DFT results

Ba$_3$CdF$_8$ in Pm, monoclinic, La substituting for Ba (site 1 of 3), 1 in 6 | DFT (PBEsol) | length of lattice vector a: 6.556 angstrom | unit-cell edge length b: 3.960 angstrom | c-axis length: 7.626 angstrom | average distance from the dopant site to its 9 nearest neighbors: 2.505 angstrom | ΔV/V (per-atom volumes): -0.089 %
Ga2Al2SbAs3 in Fmm2 | PET-MAD-S 1.6 (machine-learned potential) | bulk modulus B$_0$: 63 GPa
AlAu$_3$LaSn in P2/m, monoclinic | DFT (PBE) | calculated bandgap energy: 0.0 eV
GeO$_4$Si in P2$_1$, monoclinic | DFT (r2SCAN) | length of lattice vector a: 4.950 angstrom | unit-cell edge length b: 8.368 angstrom | c-axis length: 5.097 angstrom | density: 2.961 g cm⁻³ | average nearest-neighbour interatomic distance: 1.632 angstrom | interaxial angle β in the conventional cell: 118.9 deg
W4As3Te2I3 in Pm, sheet, 1 layer | DFT (LDA) | average DOS within approximately ±0.2 eV of the Fermi level: 0.434 states/eV per atom
VSe2, Sb substituting for V in a sheet, under +1.6% of biaxial strain in its plane, 1 in 12 | DFT (PBEsol) (remark: not the ground state) | work function φ: 5.1 eV
AlInO$_4$Zn in R3m, rhombohedral | WC (remark: doubtful: it includes the strain energy of another functional's geometry) | formation energy: -2.1 eV per atom
(110) AuCoMn$_2$ surface in P4/mmm, tetragonal, 6.3 Å film | DFT (PBE) (remark: not the ground state) | magnetic moment: 2.3 μB/atom
Hf$_2$S$_4$Te$_2$Zr in C2/m, monoclinic | r2SCAN+D3(BJ) | bulk modulus B$_0$: 30 GPa
Ge$_2$NiZr in Pmn2$_1$, orthorhombic | DFT (PBEsol) | length of lattice vector a: 3.902 angstrom | unit-cell edge length b: 5.959 angstrom | c-axis length: 5.429 angstrom | density: 7.764 g cm⁻³ | average nearest-neighbour interatomic distance: 2.476 angstrom | shortest interatomic contact: 2.401 angstrom
4H-lead diiodide, free-standing 2D crystal, 1 layer | r2SCAN+D3(BJ) | direction-averaged hole mass m$_h$ (harmonic mean): 1.205 mₑ
LuF$_3$ (lutetium trifluoride) in P$\bar{3}$m1, trigonal, (10$\bar{1}$0) surface, 10.1 Å film | HSE06@PBE | calculated smallest direct gap: 9.275 eV